Calculated properties

Zr3C2Si in P63/mmc by WC => calculated bandgap 0.00 eV
LiHSe in Amm2 by PBE0 => calculated bandgap 3.44 eV